Calculated properties

We ran DFT (PBE) on a zirconium atom occupying a manganese lattice site (ZrMn) in hexagonal manganese diboride in P6/mmm (1 out of 8) and found that its density of states N(E) averaged over approximately E_F ± 0.4 eV is 0.334 states/eV per atom, its spin polarisation in the vicinity of the Fermi level is -5.35 %, its total magnetic moment per cell is 2.76 Bohr magnetons and its maximum site-projected spin moment is 2.288 Bohr magnetons. We ran DFT (PBE) on a neutral vacant tantalum site (VTa) (6-fold site) in hexagonal tantalum(III) nitride in P-62m (36-atom supercell) and found that its density of states N(E) averaged over approximately E_F ± 0.4 eV is 0.200 states/eV per atom. We ran DFT (PBE) on Co3NiSi4 in R3 and found that its density of states N(E) averaged over approximately E_F ± 0.4 eV is 0.353 states/eV per atom. When MoP in P3m1 is calculated with rev-vdW-DF2, the density of states N(E) averaged over approximately E_F ± 0.4 eV is 0.380 states/eV per atom. When a neutral S vacancy (site 2 of 3) in TaMo3S6Te2 in P-6m2 (36-atom cell) is calculated with DFT (LDA), the density of states N(E) averaged over approximately E_F ± 0.4 eV is 0.193 states/eV per atom. When orthorhombic WGe2SiO8 in Immm is calculated with DFT (PBEsol), the density of states N(E) averaged over approximately E_F ± 0.4 eV is 0.237 states/eV per atom. When a neutral vacant niobium site (VNb) in delta′-niobium(III) nitride in P63/mmc (36-atom supercell) is calculated with DFT (PBE), the density of states N(E) averaged over approximately E_F ± 0.4 eV is 0.273 states/eV per atom. We ran DFT (PBE) on tetragonal Eu2HgCd in I4/mmm (remark: doubtful) and found that its density of states N(E) averaged over approximately E_F ± 0.4 eV is 1.886 states/eV per atom and its spin polarisation in the vicinity of the Fermi level is 67.38 %. When Pb substituting for In in Sc6In2CN in Fm-3m (1 in 8) is calculated with DFT (r2SCAN), the density of states N(E) averaged over approximately E_F ± 0.4 eV is 0.360 states/eV per atom. We ran DFT (r2SCAN) on an oxygen atom occupying a nitrogen lattice site (ON) (site 1 of 3) in triclinic Ti6CN5 in P-1 (1 out of 10) and found that its density of states N(E) averaged over approximately E_F ± 0.4 eV is 0.397 states/eV per atom. We ran DFT (PBEsol) on a zinc atom occupying a platinum lattice site (ZnPt) (10-fold site) in monoclinic IrPtGeSi in Pm ((001) biaxial strain ε_∥ = -1.5% (ordered-cell indexing), 25% Zn) and found that its density of states N(E) averaged over approximately E_F ± 0.4 eV is 0.285 states/eV per atom. When a neutral H interstitial in Ba2TiTaO6 in P4/mmm (30-atom cell) is calculated with BLYP, the density of states N(E) averaged over approximately E_F ± 0.4 eV is 0.176 states/eV per atom. We ran WC on Zn substituting for Pt in MnPtSb in F-43m (25% Zn) and found that its density of states N(E) averaged over approximately E_F ± 0.4 eV is 0.288 states/eV per atom, its spin polarisation in the vicinity of the Fermi level is 23.83 %, its total magnetic moment per cell is 17.95 Bohr magnetons and its maximum site-projected spin moment is 4.288 Bohr magnetons. We ran DFT (r2SCAN) on a neutral Se vacancy in PdSe2 in Pa-3 (24-atom cell) and found that its density of states N(E) averaged over approximately E_F ± 0.4 eV is 0.579 states/eV per atom. When orthorhombic Co2Ni2PtCuAl6 in Pmm2 is calculated with DFT (PBEsol), the density of states N(E) averaged over approximately E_F ± 0.4 eV is 0.394 states/eV per atom, the spin polarisation in the vicinity of the Fermi level is 7.83 %, the maximum site-projected spin moment is 0.473 Bohr magnetons and the enthalpy of mixing ΔH_mix from the Pmm2 end members Co2Ni3CuAl6 and Co2Pt3CuAl6 is 10.10 meV per atom. When tetragonal Sn3Ge in P-4m2 is calculated with r2SCAN+rVV10, the density of states N(E) averaged over approximately E_F ± 0.4 eV is 0.067 states/eV per atom and the mixing energy relative to Ge and Sn in the Fd-3m structure is 38.76 meV per atom. When an arsenic atom occupying a sulfur lattice site (As_S) (next to 3 Mo) in hexagonal MoVS4 in P-6m2 (1 out of 16) is calculated with PBE+D3(BJ), the density of states N(E) averaged over approximately E_F ± 0.4 eV is 0.432 states/eV per atom, the spin polarisation in the vicinity of the Fermi level is -20.36 %, the total magnetic moment per cell is 2.959 Bohr magnetons and the maximum site-projected spin moment is 0.701 Bohr magnetons. We ran DFT (r2SCAN) on Sb substituting for Sn in Ge5Sn in I-4m2 (1 in 5) (remark: doubtful) and found that its density of states N(E) averaged over approximately E_F ± 0.4 eV is 0.130 states/eV per atom. We ran DFT (PBEsol) on NbPdSi in Pnma and found that its density of states N(E) averaged over approximately E_F ± 0.4 eV is 0.568 states/eV per atom. When a neutral N vacancy (site 2 of 3) in TaNb4N5 in P-6m2 (40-atom cell) is calculated with DFT (PBE), the density of states N(E) averaged over approximately E_F ± 0.4 eV is 0.235 states/eV per atom. We ran DFT (PBEsol) on monoclinic Co3Ni5Ge5Si3 in Pm and found that its density of states N(E) averaged over approximately E_F ± 0.4 eV is 0.384 states/eV per atom. When Co substituting for Cr (next to 12 Cr and 2 P) in Cr3P in I-4 (4.17% Co) is calculated with PW91, the density of states N(E) averaged over approximately E_F ± 0.4 eV is 1.028 states/eV per atom. We ran LAK on monoclinic HfZr2TiSi4 in Pm and found that its density of states N(E) averaged over approximately E_F ± 0.4 eV is 0.304 states/eV per atom. When a bismuth atom occupying a germanium lattice site (BiGe) (site 1 of 3) in triclinic PdPtGe in P1 (1 out of 9) is calculated with DFT (PBEsol), the density of states N(E) averaged over approximately E_F ± 0.4 eV is 0.209 states/eV per atom. We ran DFT (LDA) on orthorhombic TaNbAsP in Imm2 and found that its density of states N(E) averaged over approximately E_F ± 0.4 eV is 0.219 states/eV per atom, its Hill shear modulus is 115.5 GPa and its Hill Young's modulus E_H is 292.1 GPa. We ran DFT (LDA) on a gallium atom occupying a silicon lattice site (GaSi) (next to 1 Ge and 3 Si) in trigonal Si2CGe in P3m1 (25% Ga doping) and found that its density of states N(E) averaged over approximately E_F ± 0.4 eV is 0.184 states/eV per atom. We ran DFT (PBEsol) on cubic Au3Cu in Pm-3m and found that its density of states N(E) averaged over approximately E_F ± 0.4 eV is 0.296 states/eV per atom. When orthorhombic Pt3NiSi4 in Cmc21 is calculated with DFT (r2SCAN), the density of states N(E) averaged over approximately E_F ± 0.4 eV is 0.240 states/eV per atom. We ran RPBE on tetragonal TaVSe8 in P422 and found that its density of states N(E) averaged over approximately E_F ± 0.4 eV is 0.275 states/eV per atom, its spin polarisation in the vicinity of the Fermi level is 6.07 % and its maximum site-projected spin moment is 0.851 Bohr magnetons. When D024 ThPd3 is calculated with r2SCAN+SOC, the density of states N(E) averaged over approximately E_F ± 0.4 eV is 0.211 states/eV per atom. We ran DFT (r2SCAN) on rhombohedral Hf3ZrC4 in R-3m and found that its density of states N(E) averaged over approximately E_F ± 0.4 eV is 0.128 states/eV per atom. We ran r2SCAN+rVV10 on a neutral vacant silicon site (VSi) (site 2 of 4) in monoclinic CSi4 in C2/m (30-atom supercell) and found that its density of states N(E) averaged over approximately E_F ± 0.4 eV is 0.098 states/eV per atom.